Calculated properties

crystal; space group; theory; result
Br1 Gd1 Se1; Pmmn; r2SCAN+rVV10; "electron mass parallel to the b-axis 3.9 m₀; effective mass of electrons along the crystallographic a axis 4.2 m₀; electron m* (∥ c) 20 m₀"
Ba2 La1 Mo1 O6; P21/c; r2SCAN+U; "electron effective mass me* at 7° from the (001) normal 5.3 m₀; electron effective mass perpendicular to that direction 0.75 m₀"
CaRuO4; P-1; r²SCAN; "electron effective mass at 34° from the c axis 8.5 m₀; effective electron mass at 21° to the b* axis 31 m₀"
hafnium disulfide; P63/mmc; r2SCAN+rVV10; "electron eff. mass (ab plane) 0.45 m₀; electron m* (∥ c) 0.87 m₀"
As1 Ge1 P1; P1; r2SCAN+rVV10; "electron effective mass me* at 14° to [111] 0.36 m₀; electron effective mass me* at 12° to [11−1] 0.52 m₀; electron effective mass me* at 20° to [1−10] 1.4 m₀"
Br2 Cs5 Nb1 S4; Amm2; r2SCAN+rVV10; "electron m* (∥ c) 1.1 m₀; electron mass parallel to the b-axis 2.7 m₀; effective mass of electrons along the crystallographic a axis 7.5 m₀"
I7 Se1 V3; P1; r2SCAN+U+rVV10; "electron effective mass at 16° from the c axis 2.8 m₀; effective electron mass at 13° to the b* axis 3.7 m₀; electron effective mass in a direction tilted 17 degrees from the a axis 15 m₀"
Ba1 Cs1 F6 In1; Imma; r²SCAN; "effective mass of electrons along the crystallographic a axis 0.59 m₀; electron m* (∥ c) 0.66 m₀; electron mass parallel to the b-axis 0.70 m₀"